Calculated properties

r2SCAN+D3(BJ) run on Ta₂W₂S₇Te [P1], Sc substituting for Ta (4-fold site), 1 in 4 finished: substitution energy = -0.26 eV
r2SCAN+SOC run on Sr2Au4InSn3 [P-4m2], Al substituting for In, 1 in 4 (remark: doubtful: it includes the strain energy of another functional's geometry) finished: substitution energy = -0.13 eV
PET-MAD-S 1.6 (machine-learned potential) run on W₂TiSiC₄ [P3m1], Ge substituting for C (next to 4 W), 1 in 16 finished: substitution energy = 1.60 eV
PET-OMat-S (machine-learned potential) run on SnMoS₂Se₂ [P1], P substituting for S (site 1 of 4), 1 in 12 (remark: doubtful: it includes the strain energy of another functional's geometry) finished: substitution energy = 0.44 eV
r2SCAN run on indium manganese zirconium sulfide (In₂MnZr₂S₆) [C2/m], Cd substituting for In, 1 in 6 (remark: not the ground state) finished: substitution energy = 0.67 eV
HSE06 run on InGaAlSb3 [P2], Ti substituting for In, 1 in 4 (remark: doubtful: it includes the strain energy of another functional's geometry) finished: substitution energy = 0.60 eV
LDA run on Ni [Fm-3m], W substituting for Ni, 1 in 27 (remark: doubtful: it includes the strain energy of another functional's geometry) finished: substitution energy = -0.63 eV
optB86b-vdW run on indium gallium aluminum arsenide (In₃Ga₂AlAs₆) [Pmm2], Zn substituting for Ga, 1 in 4 (remark: doubtful: it includes the strain energy of another functional's geometry) finished: substitution energy = 0.60 eV
PBEsol run on SrLaRu2Ge2 [P4mm], Hf substituting for La, 1 in 4 finished: substitution energy = 0.89 eV
PBEsol run on palladium selenide (Pd₃Se₄) [I4₁/amd], Te substituting for Se, 1 in 16 finished: substitution energy = 0.07 eV
r2SCAN run on strontium ruthenium germanide (SrRu₂Ge₂) [I4/mmm], Al substituting for Ge, 1 in 10 finished: substitution energy = 0.52 eV
PBEsol run on NiAs-type SnCu [P63/mmc], Pt substituting for Cu, 1 in 16 finished: substitution energy = -1.11 eV